DFT results

Task: estimate the r²SCAN result for the (010) facet of Ag$_3$MgF$_6$ [P2$_1$/c, #14] (outermost layer half a layer of F, subsurface half a layer of F, Ag, F, AgMg, F, Ag, 2 F, 2 F and Ag, from the bulk band edges).
Answer: electron affinity 6.74 eV

Q: What does r²SCAN give for the (110) facet of Mg$_2$AsN$_3$ [Cmc2$_1$, #36] (outermost layer N, subsurface MgAsN, from the bulk band edges)?
A: The electron affinity is 2.60 eV.